Calculated properties

Calculations on H_i defect in amorphous In-Sn-Zn oxide, cation ratio In:Sn:Zn = 1:1:1 (two H–In bonds (1.81 Å, 2.17 Å), first O neighbour of H at 2.49 Å, defect in the -1 charge state) with r²SCAN (remark: a learned potential made the glass; this method's wavenumbers just missed their lab check) yield a highest hydrogen mode frequency, harmonic of 1534 cm⁻¹ and a q_Bader(H) of -0.42 e. Calculations on one H atom captured in an O vacancy in a-GaSnZnO_x (Ga:Sn:Zn = 1:2:4) (two H–Zn bonds (1.70 Å, 1.72 Å), first O neighbour of H at 2.64 Å, defect in the -1 charge state) with r²SCAN (remark: a learned potential made the glass; this method's wavenumbers just missed their lab check) yield a highest hydrogen mode frequency, harmonic of 1319 cm⁻¹ and a q_Bader(H) of -0.45 e. Calculations on interstitial H in non-crystalline Sn-Zn oxide of metal ratio Sn:Zn = 1:2 (q = -1, μ₃-H with r(Zn–H) = 1.68, 1.71, 2.02 Å and shortest r(O···H) = 2.42 Å) with r²SCAN (remark: a learned potential made the glass; this method's wavenumbers just missed their lab check) yield a highest hydrogen mode frequency, harmonic of 1414 cm⁻¹ and a q_Bader(H) of -0.40 e. With r²SCAN, we obtain for an O vacancy holding one H in amorphous In-Ge oxide (In:Ge = 5:1) (charge -1, with H bonded to In at 1.81 Å, In at 2.39 Å, In at 2.40 Å, and 2.73 Å from the nearest O) (remark: a learned potential made the glass; this method's wavenumbers just missed their lab check) a highest hydrogen mode frequency, harmonic of 1479 cm⁻¹ and a q_Bader(H) of -0.45 e. Calculations on interstitial H in non-crystalline In-W oxide of metal ratio In:W = 5:1 (two H–In bonds (1.81 Å, 2.11 Å), first O neighbour of H at 2.53 Å, defect in the -1 charge state) with r²SCAN (remark: a learned potential made the glass; this method's wavenumbers just missed their lab check) yield a highest hydrogen mode frequency, harmonic of 1437 cm⁻¹ and a q_Bader(H) of -0.40 e. Calculations on interstitial H in amorphous In-Hf-Zn oxide (In:Hf:Zn = 3:1:2) (charge -1, with H bonded to In at 1.77 Å, Zn at 1.85 Å, and 2.31 Å from the nearest O) with r²SCAN (remark: a learned potential made the glass; this method's wavenumbers just missed their lab check) yield a highest hydrogen mode frequency, harmonic of 1642 cm⁻¹ and a q_Bader(H) of -0.37 e.